## Li4Sr3Sn2N6 (C2/m, #12)
PBEsol results
remark: doubtful
mh* (harmonic average over directions): 0.610 m_e

## MgZrSe2 (P6_3/mmc, #194)
PBEsol results
volume per atom: 19.8 Å³/atom

## W2NiAl3 (R-3m, #166)
PBEsol results
density of states within about 0.4 eV of the Fermi energy: 0.372 states/eV per atom

## TiCoAuGa (I-4m2, #119), at 4 GPa
PBEsol+SOC results
total magnetic moment per atom: 0.26 μB/atom

## Co3NiFe4 (Im-3m, #229)
HSE06 results
density of states within about 0.2 eV of the Fermi energy: 0.260 states/eV per atom
spin polarization near EF: -31.02 %
largest on-site spin moment: 3.484 μB

## Ta2Al (I4/mmm, #139)
PET-MAD-S 1.6 (machine-learned potential) results
volume per atom: 17.4 Å³/atom

## RhAsTe (Pca2_1, #29)
AM05 results
theoretical VBM–CBM gap: 0.46 eV

## InAl3N2As2 (P3m1, #156)
r²SCAN-L results
heat of formation: -0.48 eV atom⁻¹